DFT results

Crystal	Space group	Theory	Result
Ca₂Pt₇AlP₃ (calcium platinum aluminum phosphide)	I4̄m2	r2SCAN	real part of the dielectric constant at a wavelength of 633 nm 0.13; imaginary dielectric function ε2(633 nm) 22
intermetallic Sc₃Zr	Imm2	r2SCAN	ħω_p 2.48 eV; vF,rms 2.30 ×10⁵ m/s; resistivity–mean free path product (ρλ) 20.2 ×10⁻¹⁶ Ω m²; lowest Drude plasma frequency 2.07 eV; maximum plasma frequency 2.76 eV; electrical resistivity times electron mean free path (ρ·λ) for transport along the best axis 17.9 ×10⁻¹⁶ Ω m²
intermetallic MnIr₃Al₂	P4/mmm	r2SCAN	electric field gradient Vzz at Mn 0.91 ×10²¹ V/m²; ηQ(Mn) 0.00; magnitude of the Mn quadrupole coupling constant 7.30 MHz; highest-frequency Mn NQR line 2.19 MHz; electric field gradient Vzz at Al -0.17 ×10²¹ V/m²; ηQ(Al) 0.00
bismuth copper oxysulfide (BiCuOS)	P4/nmm	r2SCAN	second-order elastic constant C11 169 GPa; second-order elastic constant C12 73.4 GPa; second-order elastic constant C13 67.8 GPa; second-order elastic constant C33 117 GPa; second-order elastic constant C44 30.2 GPa; second-order elastic constant C66 48.7 GPa
VZnSi₂O₆	C2/c	r2SCAN+U	mean Bader effective charge QB of Zn 1.36 e; mean Bader effective charge QB of V 1.56 e; mean Bader effective charge QB of Si 3.33 e; mean Bader effective charge QB of O -1.60 e
PuTiF6	P-1	r2SCAN+U	conduction-band density-of-states effective mass 5.8 m0; CB effective density of states at 300 K 3.5e+20 cm^-3; separation between the lowest conduction band and the next one of the same spin 0.04 eV; separation between the spin-up and spin-down conduction band minima 1.20 eV; mdh* 33 m0; effective density of states in the valence band at 300 K 4.8e+21 cm^-3
intermetallic Ca₄RhSn₈	Pmm2	r2SCAN	electric field gradient Vzz at Rh -3.44 ×10²¹ V/m²; ηQ(Rh) 0.26
La2MgZn5	Cmcm	r2SCAN	absorption cross section per unit volume of a small sphere in water from 400 to 700 nm 20 μm²/μm³; absorption cross section per unit volume of a small sphere in water from 700 to 1350 nm 5.3 μm²/μm³
magnesium gallium sulfide (MgGa₂S₄)	C2/c	r2SCAN	splitting of the top two valence bands 0.11 eV
La3Cd2As6	C2/m	r2SCAN	electron occupation of the 5d subshell per lanthanum atom 2.0; electron occupation of the 4f subshell per lanthanum atom 0.2; DOS-weighted average of E − EF over occupied La 4f states -1.77 eV; electron occupation of the 4d subshell per cadmium atom 10; DOS-weighted average of E − EF over occupied Cd 4d states -9.19 eV; electron occupation of the 4s subshell per arsenic atom 1.6
Ru2InP	Pmmn	r2SCAN	maximum ρλ over the transport axes 27.7 ×10⁻¹⁶ Ω m²
C₁₀H₁₃CuN₃O₆	P1̄	HSE06	maximum magnitude of the atomic-sphere moment μ(Cu) 0.73 Bohr magnetons
NiIr₃O₆ (nickel iridium oxide)	P2/m	r2SCAN+U	second-order elastic constant C46 5.2 GPa
C₈H₈Br₂O₂	P2₁/c	r2SCAN+rVV10	electron occupation of the 2p subshell per carbon atom 2.7; centre of gravity of the occupied C 2p states with respect to the top of the valence band -5.56 eV; electron occupation of the 1s subshell per hydrogen atom 0.6; centre of gravity of the occupied H 1s states with respect to the top of the valence band -5.65 eV; electron occupation of the 2p subshell per oxygen atom 4.1; centre of gravity of the occupied O 2p states with respect to the top of the valence band -4.91 eV
BaTcF₆ (barium technetium fluoride)	R3̄	HSE06	calculated smallest valence-to-conduction band separation at the same k-point 5.80 eV
intermetallic LaPd₄Ag₂	I4/mmm	r2SCAN	bulk elastic modulus 122 GPa